DFT results

When an ordered monolayer of the carboxylic acid C13H10O2 (R-COOH → RCOO* + ½ H2, R = biphenyl-4-yl) on bare Rh(111) (4.6 molecules per nm², 2 per cell) is calculated with optB88-vdW on rev-vdW-DF2 geometries (remark: this kind of calculation missed its lab check; such changes were mostly too negative; noisy by about 0.05 eV), the work function difference (coated minus uncoated) is -1.90 eV.
We ran r²SCAN on an In atom (bonded to 5 O; 3.70 Å from the defect) at an O vacancy (charge +2; the missing O was bonded to 4 In; nearest metals In at 2.1 Å, In at 2.2 Å, In at 2.5 Å, In at 2.6 Å and Zn at 3.4 Å) in amorphous indium gallium zinc oxide with an atomic ratio of In:Ga:Zn = 10:1:1 (remark: not checked against measurements; a learned potential made the glass; without the cell's charged background, about 0.2 eV higher per unit of positive charge; with the core hole its sign may differ) and found that its initial-state In 1s core-level shift (CLS) from the mean In binding energy in the defect-free film is -0.53 eV and its initial-state indium 1s core-electron binding energy minus that of the same atom without the defect is 0.01 eV.
When the reaction Zn-O-H* + SiH(NMe2)3 → Zn-O-SiH(NMe2)2* + HNMe2 (next cycle's ligand exchange; following O-H* + ZnMe2 → O-ZnMe* + CH4 and then O-ZnMe* + H2O → O-Zn(OH)* + CH4; the grafted Zn is bonded to one O and one OH of the surface) on α-cristobalite SiO₂(101) with a single-silanol surface concentration of 4.9 × 10¹⁴ cm⁻² (1.63 nm² cell) is calculated with HSE06-D3(BJ)//r2SCAN+rVV10 (remark: not checked against measurements; includes a rearrangement of the surface; other bonds change too; the reference surface relaxed to a lower form), the reactant Ead (negative for exothermic adsorption) is -1.01 eV.
We ran DD-RSH-CAM on interstitial H (Hᵢ) in hexagonal germanium oxide (remark: the host's gap may be too wide; not checked against measurements) and found that its transition level ε(+1/-1) measured down from the CBM is 1.51 eV.
When the transition state of the gas-phase addition MoO2(acac)2 + CH3OH → MoO(CH3O)(acac)2(OH) (singlet path; acac: acetylacetonate) is calculated with ωB97X-D3(BJ), the H···O separation in the bond undergoing cleavage is 1.23 Å, the order of the breaking hydrogen-oxygen bond from Mayer analysis is 0.44, the Mo···O separation in the nascent bond is 2.17 Å, the Mayer's bond order for the nascent molybdenum-oxygen bond is 0.65, the H···O separation in the nascent bond is 1.18 Å and the Mayer's bond order for the nascent hydrogen-oxygen bond is 0.51.
We ran LAK on r2SCAN geometries on an O atom (bonded to 1 Ga and 2 Zn; 2.93 Å from the defect) at an O vacancy (charge 0; the missing O was bonded to 2 In, 1 Ga and 1 Zn; nearest metals Ga at 1.6 Å, In at 1.9 Å, Zn at 2.3 Å, In at 2.7 Å and Ga at 3.0 Å) in amorphous indium gallium zinc oxide with an atomic ratio of In:Ga:Zn = 1:1:2 (remark: such values missed their lab check; a learned potential made the glass; includes a lasting rearrangement of the glass) and found that its C_Q (e²qQ/h) of ¹⁷O is 4.31 MHz.
When the Cl-Ga pair (ClO–GaAl) in alpha-aluminium oxide (charge +2, spin 1/2, about C1 symmetry, nucleus: Al with 6 O at 1.83 to 1.98 Å, 1.94 Å from the atom with the most spin) is calculated with DD-PBE0 on HSE06 geometries, the N↑ − N↓ in the atom's Voronoi cell is -0.004 electrons.
We ran harmonic transition-state theory on RPBE//rev-vdW-DF2 on the reaction Hf(N(CH3)2)3(Cp)* → Hf(CH3NCH2)(N(CH3)2)2(Cp)* + H* on Si-terminated HfSi(210) (axes b < c < a) (remark: DFT didn't follow the whole path; the reactant is unbound in this method, so this means little) and found that its log10 k_fwd (s⁻¹) at 200 °C is -2.3, its log10 k_fwd (s⁻¹) at 300 °C is 0.2 and its log10 k_fwd (s⁻¹) at 400 °C is 1.9.
We ran r2SCAN ΔSCF on r2SCAN+rVV10 geometries on an F atom (bonded to 3 Ta of the surface; one of 2 alike) of reacted WF6 (split into F4W (on Ta) and 2 × F (on Ta)) on pristine Ta(110) (coverage 0.81 per nm²) (remark: its lab check passed, but had no case like this; other products may be lower) and found that its binding energy of the F 1s photoemission line (zero at the Fermi level, calibrated using one measured line) is 685.41 eV.
We ran r2SCAN with a full core hole on an O atom (neighbours Zn at 1.99 Å (which has 4 O), Zn at 2.02 Å (4 O), Zn at 2.02 Å (4 O), In at 2.21 Å (5 O); 2.44 Å from the defect) at an O vacancy (charge +2; the missing O was bonded to 2 In and 2 Zn; nearest metals Zn at 2.0 Å, In at 2.4 Å, Zn at 2.6 Å, In at 2.9 Å and Zn at 3.3 Å) in amorphous oxide of In and Zn in the atomic ratio 1:5 (remark: such values missed their lab check; a learned potential made the glass) and found that its O K-edge absorption onset shift relative to the same atom without the defect is -0.37 eV and its O K-edge XAS spectral centroid relative to that of the same atom in the absence of the defect is 0.12 eV.
When the reaction Sn(SCH3)4* → Sn vacancy + Sn(SCH3)4(g) at a top Sn atom (originally bonded to 6 F) on (001) SnF₄ (1.65 nm² cell) is calculated with ωB97M-V//r2SCAN+rVV10 (remark: not checked against measurements; a state may be metastable), the ΔE_des of the etch product is 3.54 eV.
When the W/o-Hf₀.₅Zr₀.₅O₂/W stack in short circuit ((001)-oriented Pca2_1 film, (110)-oriented metal) (8 cation planes thick, ordered alloy, bcc W strained to fit the film, single domain, polarization counted from cubic fluorite, with Ga in place of all the outermost cations and 1/2 O removed for each outermost cation at its top interface, polarized away from the top interface) is calculated with PBEsol with a finer k-mesh on r2SCAN+rVV10 geometries (remark: the same calculation in HSE06 missed its lab check; an interface reacted), the electron Schottky barrier height with polarization pointing away from the interface is 2.55 eV, the electron barrier height for polarization directed toward the interface is 1.75 eV, the hole Schottky barrier height with polarization pointing away from the interface is 1.49 eV and the hole barrier height for polarization directed toward the interface is 2.30 eV.